Computed values

With PBE0-D3(BJ), we obtain for gaseous GaF2Cl a d(Ga-F), centre to ligand of 1.720 Å, a d(Ga-Cl), centre to ligand of 2.085 Å, an intrinsic atomic orbital charge on the central Ga of 1.35 e and a QTAIM atomic charge q(Ga) at the central atom of 1.92 e.

Calculations on the gas-phase protolysis GaF3 + CH3OH → Ga(CH3O)F2 + HF with ωB97X-D3(BJ) yield a r(Ga–F) of the reacting bond in the first reactant of 1.73 Å, a Ga–F Mayer bond order in the first reactant (reacting bond) of 1.06, a Hirshfeld charge of Ga in the first reactant of 0.83 e, a reacting H-O bond distance in reactant 2 of 0.96 Å and a Mayer bond order of the reacting H-O bond in the second reactant of 0.98.

With ωB97X-D3(BJ), we obtain for the transition structure for formation of GaHF2 and BH2F via gas-phase ligand exchange of GaF3 with BH3 (spin multiplicity 1, reaction step 2/2) a Ga–F distance (bond broken in the reaction) of 2.17 Å, a Mayer bond index of the Ga-F bond that the reaction cleaves of 0.23, a B–H distance (bond broken in the reaction) of 1.92 Å, a Mayer bond index of the B-H bond that the reaction cleaves of 0.21, a Ga–H distance (bond formed in the reaction) of 1.58 Å and a Mayer bond index of the Ga-H bond that the reaction creates of 0.75.

With ωB97X-D3(BJ), we obtain for the encounter complex for gas-phase conversion of GaF3 and Zn(C2H5)2 into Ga(C2H5)F2 and Zn(C2H5)F by ligand exchange (spin singlet) a Ga–F distance (bond broken in the reaction) of 1.76 Å, a Mayer bond index of the Ga-F bond that the reaction cleaves of 0.94, a Zn–C distance (bond broken in the reaction) of 1.99 Å, a Mayer bond index of the Zn-C bond that the reaction cleaves of 0.90, a Ga–C distance (bond formed in the reaction) of 3.04 Å and a Mayer bond index of the Ga-C bond that the reaction creates of 0.02.

With ωB97X-D3(BJ), we obtain for gaseous GaF2Br (name: bromodifluorogallium) a Ga–F distance (center to ligand) of 1.735 Å, a distance between Ga and Br of 2.229 Å, a θ_Br-Ga-F of 122 deg and a F–Ga–F angle of 116 deg.

Calculations on the product complex for the gas-phase protonolysis reaction GaF3 + HCl → GaClF2 + HF (spin singlet) with ωB97X-D3(BJ) yield a Ga–F distance (bond broken in the reaction) of 2.15 Å, a Mayer bond index of the Ga-F bond that the reaction cleaves of 0.30, a H–Cl distance (bond broken in the reaction) of 3.77 Å, a Mayer bond index of the H-Cl bond that the reaction cleaves of 0.00, a Ga–Cl distance (bond formed in the reaction) of 2.10 Å and a Mayer bond index of the Ga-Cl bond that the reaction creates of 1.19.

Calculations on the complex formed between GaF3 and CH3 prior to the gas-phase abstraction yielding GaF2 and CH3F (spin doublet) with ωB97X-D3(BJ) yield a Ga–F distance (bond broken in the reaction) of 1.75 Å, a Mayer bond index of the Ga-F bond that the reaction cleaves of 1.00, a C–F distance (bond formed in the reaction) of 3.07 Å and a Mayer bond index of the C-F bond that the reaction creates of 0.00.